Simulation summary

compound  space group  system  functional  remark  number of unpaired electrons (q = +2)  number of unpaired electrons (q = +1)
Li8TaNb7O24  R3  O vacancy, site 9b at 0.02 0.67 0.22  r2SCAN with HSE06 band edges  further charges may be stable  0.00  1